crystal & system & method & remark & thermochemical threshold at 0 K [eV] \\
\hline
gas-phase dissociative ionization e⁻ + AlH2(NMe3) → AlH2 + NMe3⁺ + 2 e⁻ & - & ωB97M-V//ωB97X-D3(BJ) & not checked against measurements & 8.86 \\
gas-phase EI fragmentation pathway CF$_3$CH$_2$CHF$_2$ + e⁻ → CF$_3$CH$_2$CHF + F⁺ + 2e⁻ & parent molecule: 1,1,1,3,3-pentafluoropropane & r2SCAN-D4//ωB97X-D3(BJ) & - & 22.45 \\
electron-impact dissociative attachment of NHBr gas forming NBr and H⁻ & - & ωB97M-V//ωB97X-D3(BJ) & not checked against measurements & 2.67 \\
gas-phase dissociative ionization e⁻ + AlHMe2 → AlMe2⁺ + H + 2 e⁻ & - & CCSD(T)//ωB97X-D3(BJ) & not checked against measurements & 9.81 \\
the gas-phase dissociative electron attachment e⁻ + Si(OMe)3(OiPr) → Si(OMe)3 + OiPr⁻ & - & r2SCAN-D4//ωB97X-D3(BJ) & not checked against measurements & 3.39 \\
gas-phase dissociative ionization e⁻ + Me-amd → CH3NC(CH3)NCH2 + H⁺ + 2 e⁻ & parent molecule: the neutral radical of the N,N'-dimethylacetamidinato ligand & PBE0-D3(BJ)//ωB97X-D3(BJ) & not checked against measurements & 15.51 \\
gas-phase DEA reaction e⁻ + AgI → Ag + I⁻ & - & B2GP-PLYP-D3(BJ)//ωB97X-D3(BJ) & not checked against measurements & -0.54 \\
the gas-phase dissociative electron attachment e⁻ + Te(vinyl)Cl → TeCl + C2H3⁻ & - & PBE0-D3(BJ)//ωB97X-D3(BJ) & not checked against measurements & 2.08 \\